Computed values

amorphous SiO2 with 4.1 OH per nm², C atom (in C2H2; bonded to H and C, and to Si of the surface) of reacted C2H2 (inserted into a surface Si-O bond), coverage 0.69 per nm² by HSE06 ΔSCF on r2SCAN+rVV10 geometries (remark: not checked against measurements; one small patch, and a learned potential made the glass; the surface is metastable, as it has a lower form; other products may be lower) → shift in carbon 1s binding energy from that of carbon bonded to hydrogen and carbon in C2H2 vapor -1.40 eV
bare (111)-oriented aluminum surface, C atom (in C2H5; bonded to 2 H and C, and to Al of the surface) of reacted ZnEt2 (split into C2H5Zn (on Al) and C2H5 (on Al)), coverage 0.91 × 10¹⁴ cm⁻² by RPBE ΔSCF on r2SCAN+rVV10 geometries (remark: not checked against measurements; other products may be lower) → core-level C 1s binding-energy shift (relative to C bonded to 2 H, C and Zn in gaseous ZnEt2, after adding the adsorbate-free surface's work function) -2.28 eV
amorphous Al2O3 bearing 7.2 OH groups per square nanometer, C atom (bonded to 3 H and C) of intact adsorbed BuOH, coverage 0.90 × 10¹⁴ cm⁻² by PBEsol ΔSCF on r2SCAN+rVV10 geometries (remark: not checked against measurements; one small patch, and a learned potential made the glass; the surface is metastable, as it has a lower form) → core-level C 1s binding-energy shift (relative to C bonded to 3 H and C in gaseous BuOH) -0.41 eV
bare (0001)-oriented ruthenium surface, C atom (in C4H12N2Ti; bonded to 3 H and N; one of 4 alike) of the adsorbed product of the step Ti(NMe2)3* → Ti(NMe2)2* + NMe2* (earlier: Ti(NMe2)4 dissociates at its bond to NMe2), coverage 0.99 × 10¹⁴ cm⁻² by PBEsol ΔSCF on r2SCAN+rVV10 geometries (remark: not checked against measurements; the product may have lower forms) → ΔEB(C 1s) vs. gas-phase Ti[N(CH3)2]4 (C bonded to 3 H and N) after adding Φ of the adsorbate-free surface to the Fermi-referenced EB -0.39 eV
bare monoclinic HfO2(-111), C atom (bonded to 2 F and 2 C; one of 4 alike) of intact adsorbed octafluorocyclobutane, coverage 0.76 per nm² by PBEsol ΔSCF on r2SCAN+rVV10 geometries (remark: not checked against measurements) → core-level C 1s binding-energy shift (relative to C bonded to 2 F and 2 C in gaseous C4F8) -0.39 eV
F-terminated Si(100)-(2×1) (one F per dimer atom), C atom (in C2H6Ga; bonded to 3 H and Ga; one of 2 alike) of reacted GaMe3 (split into C2H6Ga (on Si) and CH3 (on Si)), coverage 0.85 × 10¹⁴ cm⁻² by r2SCAN ΔSCF on r2SCAN+rVV10 geometries (remark: not checked against measurements; other products may be lower) → ΔEB(C 1s) relative to gas-phase TMGa (C bound to 3 H and Ga) -0.27 eV, initial-state part of the C 1s shift (relative to C bonded to 3 H and Ga in gaseous GaMe3) 1.28 eV, final-state (screening) part of the C 1s shift (relative to C bonded to 3 H and Ga in gaseous GaMe3) -1.55 eV
bare Mo(110), C atom (in C4F4; bonded to 2 F and C, and to Mo of the surface) of reacted hexafluorobutadiene (split into C4F4 (on Mo) and 2 × F (on Mo)), coverage 0.89 per nm² by PBEsol ΔSCF on r2SCAN+rVV10 geometries (remark: not checked against measurements; other products may be lower) → C 1s XPS chemical shift vs. C bonded to 2 F and C in C4F6 vapor with the adsorbate-free substrate's work function added -4.04 eV
hydroxylated w-ZnO(0001) with a bridging OH coverage of 5.6 nm⁻², C atom (in C2H5S; bonded to 3 H and C) of the adsorbed product of the step OH* + EtSH → SEt* + H2O, coverage 0.92 × 10¹⁴ cm⁻² by HSE06 ΔSCF on r2SCAN+rVV10 geometries (remark: not checked against measurements; the slab has an unscreened polarization field; the product may have lower forms) → C 1s ΔBE vs. C bonded to 3 H and C in EtSH gas -2.05 eV
amorphous Si3N4 bearing 4.3 NH2 groups and 4.3 NH groups per square nanometer, C atom (in C6H10; bonded to 3 H and C; one of 2 alike) of reacted 3-hexyne (inserted into a surface Si-N bond), coverage 0.86 × 10¹⁴ cm⁻² by PBEsol ΔSCF on r2SCAN+rVV10 geometries (remark: not checked against measurements; one small patch, and a learned potential made the glass; the surface is metastable, as it has a lower form; other products may be lower) → core-level C 1s binding-energy shift (relative to C bonded to 3 H and C in gaseous hexyne) -1.68 eV
bare Ir(111), C atom (bonded to 3 H and Pt; C-Pt 2.03 Å; one of 2 alike) of intact adsorbed Pt(MeCp)Me3, coverage 0.98 per nm² by PBEsol ΔSCF on r2SCAN+rVV10 geometries (remark: not checked against measurements; a charge-transfer final state, so the main line may lie higher) → C 1s CLS vs. C bonded to 3 H and Pt in gaseous (CH3C5H4)Pt(CH3)3, aligned to the vacuum level by adding the adsorbate-free slab's work function 0.59 eV
clean NiSi(010) slab (Miller indices referred to the Pnma cell with b shortest), C atom (bonded to O and Co; one of 2 alike) of intact adsorbed Co(CO)3(NO), coverage 0.89 × 10¹⁴ cm⁻² by r2SCAN ΔSCF on r2SCAN+rVV10 geometries (remark: not checked against measurements; the thin slab distorts; the surface is metastable, as it has a lower form; partly dissociated, with a bond stretched by over 18%; a bond of the surface opens) → ΔBE(C 1s) vs. C bonded to O and Co in Co(CO)3(NO)(g), bare-surface work function added -2.75 eV, initial-state part of the C 1s shift (relative to C bonded to O and Co in gaseous Co(CO)3(NO), after adding the adsorbate-free surface's work function) -0.09 eV, final-state (screening) part of the C 1s shift (relative to C bonded to O and Co in gaseous Co(CO)3(NO), after adding the adsorbate-free surface's work function) -2.66 eV
bare RuAl (110) substrate, C atom (bonded to 2 H, C and Al, and to Ru of the surface; C-C 1.53 Å, C-Al 2.01 Å, C-surface Ru 2.52 Å) of intact adsorbed AlEt3, coverage 1.00 × 10¹⁴ cm⁻² by r2SCAN ΔSCF on r2SCAN+rVV10 geometries (remark: not checked against measurements) → core-level C 1s binding-energy shift (relative to C bonded to 2 H, C and Al in gaseous AlEt3, after adding the adsorbate-free surface's work function) -1.24 eV, initial-state part of the C 1s shift (relative to C bonded to 2 H, C and Al in gaseous AlEt3, after adding the adsorbate-free surface's work function) 1.31 eV, final-state (screening) part of the C 1s shift (relative to C bonded to 2 H, C and Al in gaseous AlEt3, after adding the adsorbate-free surface's work function) -2.55 eV
O/TiN(111) (1 ML in bulk-continuation N sites, 1/3 of the O present as OH), C atom (in C2H8N, which has no bond to the surface; bonded to 3 H and N; one of 2 alike) of reacted HNMe2 (turned into C2H8N (with H from the slab, with no bond to the surface)), coverage 1.08 × 10¹⁴ cm⁻² by r2SCAN ΔSCF on r2SCAN+rVV10 geometries (remark: not checked against measurements; an idealized termination; other products may be lower; the hole is probably overscreened in this small cell; a charge-transfer final state, so the main line may lie higher) → core-level C 1s binding-energy shift (relative to C bonded to 3 H and N in gaseous HNMe2, after adding the adsorbate-free surface's work function) -0.06 eV, final-state (screening) part of the C 1s shift (relative to C bonded to 3 H and N in gaseous HNMe2, after adding the adsorbate-free surface's work function) -1.81 eV
C in Fd-3m, Zr on C's site, charge 0, atom: C with 3 C at 1.51 Å and 1 Zr at 2.11 Å, 2.1 Å from the defect by PBEsol ΔSCF on r2SCAN geometries (remark: such values missed their lab check) → C 1s core-level binding energy shift from the defect-free crystal -2.10 eV
bare Rh(111), C atom (bonded to H, 2 C and Ru; C-C 1.45 to 1.46 Å, C-Ru 2.09 Å) of intact adsorbed Ru(EtCp)2, coverage 1.01 per nm² by RPBE ΔSCF on r2SCAN+rVV10 geometries (remark: not checked against measurements; partly dissociated, with a bond stretched by over 18%) → C 1s XPS chemical shift vs. C bonded to H, 2 C and Ru in the free Ru(EtCp)2 molecule (non-hydrogen neighbours at 1.43, 1.43 and 2.18 Å), after addition of the work function of the adsorbate-free surface -0.62 eV